Simulation summary

Crystal & Symmetry & System & Functional & Calculated band gap [eV] \\
\hline
FeNi2 & Cmcm & (001) surface, 8.7 Å film & r2SCAN & 0.0 \\
monoclinic Ga2SSeTe & Cm & - & HSE06 & 1.5 \\